We ran hybrid DFT (HSE06) on tetragonal zirconium(IV) oxide and found that its calculated Eg (direct) is 5.763 eV. In experiments on ZrO2 (tetragonal, P42/nmc), the smallest direct gap is 5.87 eV (film, nanostructure, 5 nm layers in Al2O3 nanolaminate, Al2O3 absorption subtracted, optical transmission and reflection).

We ran DFT (LDA) on KLiTa₂O₆ [Pmm2] (+1.6% strain applied along the [010] axis) (remark: doubtful) and found that its hole effective mass (harmonic mean over directions) is 1.655 m_0.

We ran DFT (r2SCAN) on MoRu3 [P3m1] (+3% uniaxial strain along [0001]) and found that its strain energy is 19.39 meV/atom, its uniaxial tensile stress (negative in compression) is 14.46 GPa and its D(E) averaged from about 0.4 eV below to about 0.4 eV above EF is 0.902 states/eV per atom.

When Sn₂OS [P-4m2] is calculated with DFT (LDA), the formation enthalpy is -0.56 eV/atom.

When Pt₃PdGeSi₃ [Pm] is calculated with PET-OMat-S (machine-learned potential) (remark: without LO-TO splitting), the highest phonon wavenumber at q = 0 (without LO–TO splitting) is 378 cm-1.

We ran AM05 on Zr₂PtNiSn₂ [R3m] and found that its electron effective mass is 0.86 m_0.

We ran HSE03 on GaAlAs₂ [P3m1] and found that its calculated Eg (direct) is 1.408 eV.

When ReSnTe₄ [P3m1] is calculated with DFT (LDA) (remark: doubtful: it includes the strain energy of another functional's geometry), the formation enthalpy is 0.17 eV/atom.